Formula & Space group & Case & Method & Remark & Magnetization M [Bohr magnetons per atom] & measured \\
\hline
CmS$_{2}$ & P2$_{1}$/m & uniaxial strain ε = -1.6% along [001] & PBEsol & - & 0.00 & - \\
Cr$_{2}$NiAu & P4/mmm & - & HSE06 & - & 0.24 & - \\
NdSe3 & Cmcm & on the lattice of NdTe3 & HSE06+D3(BJ) & - & 0.66 & - \\
TiCo & Pm-3m & uniaxial strain ε = -2.4% along [111] & r2SCAN & doubtful & 0.45 & - \\
CrMn$_{3}$P$_{4}$ & Pm & - & PBEsol & - & 0.38 & - \\
rutile VO$_{2}$ & P4$_{2}$/mnm & - & BLYP & - & 0.33 & - \\
Mn$_{2}$CoS$_{2}$O$_{4}$ & Cm & uniaxial strain ε = +0.8% along [010] & rVV10 & - & 0.56 & - \\
NaRuO3 & P21/m & - & r2SCAN+SOC & - & 0.20 & - \\
PtNi$_{7}$ & P-6m2 & cell parameters taken from CoNi$_{7}$ & r2SCAN & - & 0.65 & - \\
CsRb$_{3}$Gd$_{4}$S$_{8}$ & R-3m & - & PBEsol & - & 1.75 & - \\
MnPt$_{2}$ & Pnma & - & BEEF-vdW & - & 0.00 & - \\
NbCo$_{2}$Sn & Fm-3m & - & r2SCAN & - & 0.75 & saturation moment per atom 0.172 μB \\
Fe$_{5}$PtPdNi & Amm2 & (001)-plane biaxial strain: -0.5% & PBEsol & - & 1.82 & - \\
Mg$_{2}$GdLi & I4/mmm & - & HSE06 & - & 0.00 & - \\
Sr3CoNbO7 & Aea2 & - & PBE+U & - & 0.00 & - \\
BaNiTe$_{2}$O$_{8}$ & R-3 & spiral order, spins rotating in 120° steps & LDA+U & - & 0.00 & - \\
Y$_{2}$Ir$_{2}$Co & Immm & - & PBEsol+SOC & - & 0.22 & - \\
MnBAsO & Pmc21 & - & HSE12 & - & 0.06 & - \\
AlB2-type MnB$_{2}$ & - & - & OFR2 & - & 0.00 & saturation moment per atom 0.0833 μB (AlB2 type, bulk magnetic measurements) \\
Pt3Ni3Zn2 & Pmmm & - & LDA & - & 0.17 & - \\
MnFe$_{3}$Ga$_{4}$ & P4/mmm & - & LDA & - & 0.42 & - \\
Ba$_{3}$HfMn$_{2}$O$_{9}$ & P-3m1 & [0001], [11-20] shear strain component = +4.5% & HSE06 & - & 0.00 & - \\
Ca2LaRuO6 & C2/m & - & PBEsol & - & 0.30 & - \\
TaVPt4Ni2 & C222 & - & PBEsol & - & 0.05 & - \\
Ti$_{2}$FeIr$_{2}$CuGa$_{2}$ & P-4m2 & - & r2SCAN & - & 0.18 & - \\
PtCo3B2 & Fmm2 & - & r2SCAN & - & 0.71 & - \\
MnFe$_{3}$Co$_{3}$Pt & Pmm2 & (010)-plane biaxial strain: +1.6% & PBEsol & - & 1.95 & - \\
Co4Cu5Ni & P2/m & on the lattice of Co4Pt5Ni & PBEsol & - & 0.74 & - \\
orthorhombic SrCuO$_{2}$ & - & uniaxial strain ε = +1% along [010] & r2SCAN+rVV10 & - & 0.25 & - \\
VS$_{2}$ & P-3m1 & cell parameters taken from SeS$_{2}$ & sX-LDA & - & 0.33 & - \\
CuCr$_{5}$Se$_{8}$ & F-43m & (001)-plane biaxial strain: -1.2% & r2SCAN & - & 1.07 & - \\
Mn$_{2}$FeCoC$_{4}$ & I-4 & cell parameters taken from Mn$_{2}$FeCoN$_{4}$ & PBEsol & - & 0.12 & - \\